| Formula | System | Theory | Remark | Result |
|---|---|---|---|---|
| aqueous cleavage of the Si-O bond of Si(OH)2-O in the ring Si(OH)2O(SiH2O)2 (a cluster model of strained SiO2) by water | pure water, 3 explicit water molecules added, via the associative pathway | PBE0-D3(BJ)/SMD//B3LYP-D4 | this method missed its lab check | Gibbs free energy of association of the separated reactants into the reactant complex at 25 °C 9.6 kJ mol⁻¹; G(TS1) − G(separated reactants) for Si–O formation at 25 °C 50.4 kJ mol⁻¹; G(first intermediate, adduct) − G(separated reactants) at 25 °C 46.1 kJ mol⁻¹; relative free energy at 25 °C of the adduct formed as the second intermediate, with the sum of the isolated reactants set to zero 76.6 kJ mol⁻¹; free energy of the product complex with respect to the isolated reactants at 25 °C 3.2 kJ mol⁻¹ |
| gas-phase oxidative addition Ru(cymene) + H2O → RuH(cymene)(OH) | cymene: p-cymene | transition-state theory with Eckart tunneling on ωB97M-V//ωB97X-D3(BJ) (ωB97X-V for some structures) | this method missed its lab check on rates; needs a change of spin, so may be far slower; may be far slower at low pressure | log_10 P<sub>r</sub> (reaction probability per collision, triplet path, HPL, 100 °C) -9.6; log_10 P<sub>r</sub> (reaction probability per collision, triplet path, HPL, 200 °C) -8.6; log_10 P<sub>r</sub> (reaction probability per collision, triplet path, HPL, 300 °C) -7.9; log_10 P<sub>r</sub> (reaction probability per collision, triplet path, HPL, 400 °C) -7.3 |
| amorphous InGaZnO<sub>4</sub> (a-InGaZnO<sub>4</sub>) | O atom (bonded to 1 Ga and 3 Zn; 2.67 Å from the defect) at an O vacancy holding one H (charge -1; as H on metal; the missing O was bonded to 1 In, 1 Ga and 1 Zn; nearest metals Ga at 1.8 Å, Zn at 2.1 Å, In at 2.6 Å, Zn at 2.7 Å and Zn at 3.3 Å) | r²SCAN | not checked against measurements; a learned potential made the glass; it may ionize in a larger cell; metals trap two of the electrons, and in HSE06 such forms are almost never as stable as charge +1; includes a lasting rearrangement of the glass; without the cell's charged background, about 0.2 eV higher per unit of positive charge; with the core hole its sign may differ | initial-state O 1s core-level shift (CLS) from the mean O binding energy in the defect-free film 0.38 eV; initial-state O 1s core-level shift (CLS) from the same atom's binding energy in the pristine structure 0.21 eV |
| electron-impact dissociative attachment of TiCl<sub>3</sub>I gas forming TiCl<sub>2</sub>I and Cl⁻ | - | CCSD(T)//ωB97X-D3(BJ) | not checked against measurements; some of this molecule's thresholds have a large triples correction | thermodynamic threshold energy at 0 K 0.48 eV |